{"compound": "bixbyite indium(III) oxide", "space_group": "Ia-3, #206", "system": "Cd replacing In, charge +1, spin 1, on the In site with 6 O at a mean 2.19 Å, about C2 symmetry, nucleus: In with 6 O at 2.15 to 2.27 Å, 2.27 Å from the atom with the most spin, mean of 2 alike", "method": "HSE", "remark": "a lower, rearranged state exists; the isotropic part lacks core polarization", "indium-115 isotropic HFC constant [MHz]": -40.4, "anisotropic ¹¹⁵In hyperfine interaction constant b (A∥ = a + 2b) [MHz]": -0.72}